At the PBEsol ΔSCF on HSE06 geometries level, a Ga atom (bonded to 1 O at 1.87 Å and 3 N at 1.92 to 2.07 Å; 2.7 Å from the defect's centre; 1.6 Å into the GaN from the interface) at an N vacancy with added 2 H (charge +1; 0.3 Å into the amorphous SiO2 from the interface) in a stack of SiO$_2$ on (1-100) GaN (remark: atoms' shifts narrowly missed their lab check; one small model of the interface; atoms move off their sites; a lower structure may be missing) shows a core-level Ga 2p binding-energy shift (relative to the same atom without the defect) of 0.20 eV, an initial-state part of the Ga 2p shift (relative to the same atom without the defect) of 0.13 eV and a final-state (screening) part of the Ga 2p shift (relative to the same atom without the defect) of 0.07 eV. At the r2SCAN ΔSCF on HSE06 geometries level, a Ga atom (bonded to 5 O at 1.83 to 2.17 Å; 3.6 Å from the defect's centre; 0.2 Å into the β-Ga2O3 from the interface) at interstitial H (charge +1; 0.5 Å into the amorphous Al2O3 from the interface) in a stack of amorphous Al$_2$O$_3$ layer on beta-Ga$_2$O$_3$(-201) (remark: atoms' shifts narrowly missed their lab check; one small model of the interface; the glass has partly ordered) shows a core-level Ga 2p binding-energy shift (relative to the same atom without the defect) of 0.32 eV. At the LAK ΔSCF on r2SCAN geometries level, a metal with a share of the trapped electrons at an O vacancy holding one H (charge -1; with two electrons trapped on metals) in a-InGaZnO$_4$ (cooling rate 3 K/ps) (remark: not checked against measurements; a learned potential made the glass; without the cell's charged background, about 0.2 eV higher per unit of positive charge; some sites may ionize in a larger cell; some sites include a lasting rearrangement of the glass; most sites are probably less stable than at charge +1) shows a core-level Ga 2p binding-energy shift (relative to its element's mean in the defect-free film, mean over 24 sites where that is Ga) of -0.54 eV, a core-level Ga 2p binding-energy shift (relative to its element's mean in the defect-free film, lowest of 24 sites where that is Ga) of -1.01 eV, a core-level Ga 2p binding-energy shift (relative to its element's mean in the defect-free film, highest of 24 sites where that is Ga) of -0.17 eV, a core-level In 3d binding-energy shift (relative to its element's mean in the defect-free film, mean over 23 sites where that is In) of -0.32 eV, a core-level In 3d binding-energy shift (relative to its element's mean in the defect-free film, lowest of 23 sites where that is In) of -0.61 eV and a core-level In 3d binding-energy shift (relative to its element's mean in the defect-free film, highest of 23 sites where that is In) of 0.14 eV. At the HSE06 ΔSCF on r2SCAN geometries level, a Ga atom (neighbours O at 1.82, 1.84, 1.84 and 1.85 Å; nearest metal Zn at 3.05 Å) in amorphous Ga-Zn oxide (Ga:Zn = 1:5) (defect-free, quenched sample 3) (remark: not checked against measurements; a learned potential made the glass) shows a core-level Ga 2p binding-energy shift (relative to its element's mean in the defect-free film) of 0.21 eV. According to LAK ΔSCF on r2SCAN geometries, a Ga atom (neighbours O at 1.83, 1.85, 1.86 and 1.87 Å; nearest metal Ga at 2.81 Å; 2.18 Å from the defect) at an O vacancy (charge +2; the missing O was bonded to 2 Ga and 1 Zn; nearest metals Ga at 2.0 Å, Zn at 2.2 Å, Ga at 2.2 Å, Ga at 2.9 Å and Ga at 2.9 Å) in a-InGaZnO (In:Ga:Zn = 1:3:2) (remark: not checked against measurements; a learned potential made the glass; without the cell's charged background, about 0.2 eV higher per unit of positive charge) has a core-level Ga 2p binding-energy shift (relative to its element's mean in the defect-free film) of 0.38 eV. According to HSE06 ΔSCF on r2SCAN geometries, a Ga atom (with a share of the trapped electrons; neighbours O at 1.89 and 1.96 Å; H at 1.64 Å; nearest metal Ga at 2.49 Å; 1.23 Å from the defect) at an O vacancy holding one H (charge -1; as H on metal; the missing O was bonded to 2 Ga and 1 Zn; nearest metals Ga at 1.2 Å, Ga at 1.8 Å, Zn at 2.1 Å, Ga at 3.4 Å and Ga at 3.7 Å) in amorphous Ga-Zn oxide (Ga:Zn = 1:1) (remark: not checked against measurements; a learned potential made the glass; metals trap two of the electrons; without the cell's charged background, about 0.2 eV higher per unit of positive charge) has a core-level Ga 2p binding-energy shift (relative to its element's mean in the defect-free film) of -0.24 eV. According to HSE06 ΔSCF, a Ga atom (bonded to 4 O at 1.81 to 1.91 Å; 3.0 Å from the defect's centre; 2.1 Å into the amorphous In3GaZn2O8 from the interface) at an O vacancy (charge +2; 0.6 Å into the amorphous In3GaZn2O8 from the interface) in a stack of amorphous Al$_2$O$_3$/amorphous In$_3$GaZn$_2$O$_8$ heterostructure (remark: atoms' shifts narrowly missed their lab check; one small model of the interface; includes a wider rearrangement of the stack; atoms move off their sites) has a core-level Ga 2p binding-energy shift (relative to the same atom without the defect) of 0.09 eV. At the HSE06 ΔSCF on r2SCAN geometries level, Ga on Mg's site next to a vacancy of Mg in MgO (Fm-3m) (charge -1, atom: Ga with 6 O at 1.96 to 2.14 Å, part of the defect) (remark: such values missed their lab check, which had only other elements) shows a core-level Ga 2p binding-energy shift (relative to Ga on Mg's site at charge +1) of -0.81 eV. According to HSE06 ΔSCF, a Ga atom (bonded to 4 N at 1.92 to 2.02 Å; 2.4 Å from the defect's centre; 3.5 Å into the GaN from the interface at the Ga face (0001) of GaN) at interstitial H (charge +1; 1.3 Å into the GaN from the interface at the Ga face (0001) of GaN) in a stack of Al$_2$O$_3$ on (0001) GaN (remark: atoms' shifts narrowly missed their lab check; one small model of the interface; the glass has partly ordered) has a core-level Ga 2p binding-energy shift (relative to the mean line inside the GaN without the defect) of 0.52 eV. According to HSE06 ΔSCF on r2SCAN geometries, a Ga atom (with a share of the trapped electrons; neighbours O at 1.84, 1.87 and 1.98 Å; nearest metal Ga at 2.43 Å; 1.54 Å from the defect) at an O vacancy holding one H (charge -1; as H on metal; the missing O was bonded to 3 Ga; nearest metals Ga at 1.5 Å, Ga at 1.5 Å, Ga at 1.8 Å, Ga at 3.3 Å and Ga at 3.5 Å) in a-GaZnO (Ga:Zn = 5:1) (remark: not checked against measurements; a learned potential made the glass; metals trap two of the electrons; without the cell's charged background, about 0.2 eV higher per unit of positive charge) has a core-level Ga 2p binding-energy shift (relative to its element's mean in the defect-free film) of -0.43 eV. According to r2SCAN ΔSCF, a Ga atom (neighbours O at 1.82, 1.86, 1.88 and 1.88 Å; nearest metal Ga at 2.98 Å) in a-InGaO (In:Ga = 1:2) (no defects, quench #5) (remark: not checked against measurements; a learned potential made the glass) has a core-level Ga 2p binding-energy shift (relative to its element's mean in the defect-free film) of -0.07 eV. At the r2SCAN ΔSCF level, the $\mathrm{Mg_{Ga}}$–$\mathrm{N_{P}}$ complex in zinc-blende gallium monophosphide (charge -1, atom: Ga with 1 N at 2.00 Å and 3 P at 2.38 to 2.42 Å, 2.0 Å from the defect) (remark: such values missed their lab check, which had only other elements; one k-point can split like atoms by about 0.3 eV) shows a core-level Ga 2p binding-energy shift (relative to the perfect crystal) of -0.10 eV, an initial-state part of the Ga 2p shift (relative to the perfect crystal) of -0.25 eV and a final-state (screening) part of the Ga 2p shift (relative to the perfect crystal) of 0.15 eV. According to HSE06 ΔSCF on r2SCAN geometries, a Ga atom (with a share of the trapped electrons; neighbours O at 1.93, 1.99, 2.00 and 2.01 Å; nearest metal Ga at 2.54 Å; 2.54 Å from the defect) at interstitial H (charge -1; as a hydroxyl; nearest metals Ga at 2.4 Å, Ga at 2.5 Å, Ga at 2.7 Å, Ga at 2.7 Å and Ga at 2.8 Å) in Ga$_2$O$_3$ with an amorphous structure (remark: not checked against measurements; a learned potential made the glass; metals trap two of the electrons; without the cell's charged background, about 0.2 eV higher per unit of positive charge) has a core-level Ga 2p binding-energy shift (relative to its element's mean in the defect-free film) of -0.54 eV. At the r2SCAN ΔSCF level, the $\mathrm{V_{Sb}}$–$\mathrm{H_{i}}$ complex in zinc-blende gallium(III) antimonide (charge 0, atom: Ga with 1 H at 1.57 Å and 3 Sb at 2.64 to 2.66 Å, 1.6 Å from the defect) (remark: such values missed their lab check, which had only other elements; one k-point can split like atoms by about 0.3 eV) shows a core-level Ga 2p binding-energy shift (relative to the perfect crystal) of -0.29 eV, an initial-state part of the Ga 2p shift (relative to the perfect crystal) of -0.35 eV and a final-state (screening) part of the Ga 2p shift (relative to the perfect crystal) of 0.06 eV. According to HSE06 ΔSCF on r2SCAN geometries, a Ga atom (neighbours O at 1.81, 1.82, 1.86 and 1.89 Å; nearest metal Zn at 2.92 Å; 2.44 Å from the defect) at interstitial H (charge +1; as a hydroxyl; nearest metals Ga at 2.4 Å, In at 2.7 Å, Ga at 3.0 Å, Zn at 3.1 Å and Ga at 3.4 Å) in a-InGaZnO (In:Ga:Zn = 1:4:1) (remark: not checked against measurements; a learned potential made the glass; without the cell's charged background, about 0.2 eV higher per unit of positive charge) has a core-level Ga 2p binding-energy shift (relative to its element's mean in the defect-free film) of 0.09 eV. According to r2SCAN ΔSCF, a Ga atom (with a share of the trapped electrons; neighbours O at 1.87, 1.88 and 1.93 Å; nearest metal Zn at 2.46 Å; 1.42 Å from the defect) at an O vacancy (charge 0; the missing O was bonded to 1 In, 1 Ga and 1 Zn; nearest metals Ga at 1.4 Å, Zn at 1.6 Å, In at 2.1 Å, Zn at 3.3 Å and Zn at 3.4 Å) in a-InGaZnO (In:Ga:Zn = 5:1:3) (remark: not checked against measurements; a learned potential made the glass) has a core-level Ga 2p binding-energy shift (relative to its element's mean in the defect-free film) of -0.60 eV.